DFT results

| crystal | space group | case | functional | remark | result |
|---|---|---|---|---|---|
| Al3GaC2O2 | Fmm2 | - | PBEsol | - | polycrystalline transverse sound velocity 4.829 km s⁻¹; Debye temperature from elastic constants 708.6 K |
| BeCu2SiS4 | I-42m | +3% biaxial strain in the (100) plane, other dimensions held | EV93 | - | mean clamped-ion dielectric constant 6.604; polarization-averaged long-wavelength refractive index 2.570 |
| pyrite-type N₂Sn | - | - | PBEsol | - | theoretical smallest direct gap 1.320 eV |
| hexagonal AuInTi | P6₃/mmc, hexagonal | - | PBEsol+DMFT | - | max. long-lived d moment (PM state) 0.567 Bohr magnetons; largest instantaneous d-electron local moment 1.770 Bohr magnetons; QP mass enhancement 1.476 |
| orthorhombic BaMgO₂ | Cmcm, orthorhombic | - | TASK | - | theoretical energy gap 4.76 eV |
| rhombohedral Ba₂Cl₆CsNa | R3, rhombohedral | - | PBEsol | - | average volume per atom 35.6 Å³/atom |
| triclinic CdMgS₃Zn | P1, triclinic | - | PBEsol | without LO-TO splitting | highest-frequency Γ mode without LO–TO splitting 351 cm-1 |
| Al4BAs3Sb2 | R3m | at 1 GPa | PBE0 | - | theoretical energy gap 0.51 eV |
| triclinic C₄Hf₃NbTa₄ | P1, triclinic | - | HSE06 | - | formation enthalpy -0.73 eV/atom |
| CuAu-ordered CuGaS₂ | - | - | r2SCAN | - | formation enthalpy -0.71 eV/atom |
| Na4AuHCl2 | P2/m | - | PBEsol | - | theoretical energy gap 2.14 eV |
| FrTlBr2 | R-3m | - | PBEsol | - | average volume per atom 41.6 Å³/atom |
| hexagonal GeSc₂Te | P6₃/mmc, hexagonal | - | MACE-MPA-0 (machine-learned potential) | - | c44 57.21 GPa; VRH Poisson's ratio 0.224; polycrystalline P-wave velocity 4.938 km s⁻¹; polycrystalline transverse sound velocity 2.946 km s⁻¹; Debye temperature from elastic constants 339.4 K |
| orthorhombic Cu₂GeHgS₂Te₂ | Fmm2, orthorhombic | (010) in-plane biaxial strain of +0.8% | r2SCAN | - | average volume per atom 24.4 Å³/atom |
| trigonal GaH₂N | P3m1, trigonal | - | PBEsol on HSE06 bands + spin-orbit coupling | - | isotropic average of the electron mobility at T = 300 K 230.3 cm2/V·s; basal-plane component of the electron mobility tensor at 300 K 269.2 cm2/V·s; mobility of electrons parallel to the c axis at T = 300 K 152.6 cm2/V·s; one-third of the trace of the hole mobility tensor at 300 K 15.75 cm2/V·s; hole mobility parallel to c at T = 300 K 0.102 cm2/V·s |
| stannite Cu₂GeHgTe₄ | - | - | PBEsol | - | c44 29.69 GPa; VRH Poisson's ratio 0.327; polycrystalline P-wave velocity 3.490 km s⁻¹; polycrystalline transverse sound velocity 1.768 km s⁻¹; Debye temperature from elastic constants 194.3 K |
| tetragonal AgNiTi₂ | P4/mmm, tetragonal | - | r2SCAN | - | formation enthalpy -0.10 eV/atom |
| hexagonal SiSn | P6₃mc, hexagonal | (0001) in-plane biaxial strain of -1% | r2SCANh | - | average volume per atom 26.6 Å³/atom |
| trigonal INaO₆Pt | P312, trigonal | - | mTASK | - | hole conductivity effective mass (directional harmonic mean) 3.676 m₀ |
| trigonal Al₂Mg₂S₂Se₃ | P3̄m1, trigonal | -1.5% axial strain in the [11̄00] direction | rVV10 | - | strain energy E_s 1.385 meV atom⁻¹; uniaxial stress σ (positive in tension) -1.278 GPa |
| orthorhombic AlB₂GaN₄ | Amm2, orthorhombic | (001) in-plane biaxial strain of -1.6% | r2SCAN | - | average volume per atom 8.1 Å³/atom |
| monoclinic Al₆NbTi | C2/m, monoclinic | - | SevenNet-l3i5 (machine-learned potential) | - | G_VRH 37.19 GPa; Young's modulus (Voigt–Reuss–Hill average) 101.2 GPa; VRH Poisson's ratio 0.361; polycrystalline P-wave velocity 6.598 km s⁻¹; polycrystalline transverse sound velocity 3.079 km s⁻¹; Debye temperature from elastic constants 409.5 K |
| monoclinic AgCo₂Zr₂ | C2/m, monoclinic | - | r2SCAN | doubtful: two programs disagree under PBEsol | total magnetic moment per atom 0.15 μB/atom |
| CaPtAl2 | R3m | on the lattice of BaPtAl2 | HSE06 | - | theoretical energy gap 0.00 eV |
| NaLi3Be2Te4 | Cm | - | PET-MAD-S 1.6 (machine-learned potential) | - | formation enthalpy -0.82 eV/atom |
| orthorhombic AgCuLaZn₃ | Amm2, orthorhombic | - | PBEsol | - | N(E) within ~0.4 eV of E_F 0.484 states/eV per atom |
| rhombohedral B₂S₆SnTi | R3̄, rhombohedral | (0001) in-plane biaxial strain of +0.5% | HSEsol | - | theoretical smallest direct gap 1.005 eV; strain energy E_s 0.352 meV atom⁻¹; average in-plane stress (tensile positive) 0.588 GPa |
| tetragonal Al₃Ge₃Ni₄Ta₂ | I4/mmm, tetragonal | - | r2SCAN | - | N(E) within ~0.4 eV of E_F 0.292 states/eV per atom |
| monoclinic HfS₆SnZr | Cm, monoclinic | (001) in-plane biaxial strain of +2% | CAM-B3LYP | - | theoretical smallest direct gap 4.763 eV |
| cubic GeTi₃ | Pm3̄m, cubic | - | LDA | doubtful: it includes the strain energy of another functional's geometry | formation enthalpy -0.45 eV/atom |
| monoclinic HgSc₂Se₂Te₂ | C2, monoclinic | (001) in-plane biaxial strain of +3% | r2SCAN0 | - | theoretical energy gap 2.66 eV |
| orthorhombic CdHgS₃SeZn₂ | Amm2, orthorhombic | (100) in-plane biaxial strain of +2.25% | r2SCAN | without LO-TO splitting | highest-frequency Γ mode without LO–TO splitting 287 cm-1 |